Computed values

| Compound | Symmetry | Case | Functional | Result |
|---|---|---|---|---|
| Ba2PtInO6 (barium platinum indium oxide) | Fm-3m | point defect C_O, 1 in 24 | r2SCAN | a-axis length 8.260 Å; average distance from the dopant site to its 2 nearest neighbors 2.043 Å; volume change per atom 0.776 % |
| FrVTe2 (francium vanadium telluride) | C2/c | - | PBEsol | density of states within about 0.2 eV of the Fermi energy 0.632 states/eV per atom; spin polarization around the Fermi energy -44.17 %; largest single-site spin moment (m_max) 0.533 μB |